- trigonal Pb2CdI6 (P-31m, no. 162), -2.25% equibiaxial strain in (0001): HSE06+D3 calculated band gap 3.14 eV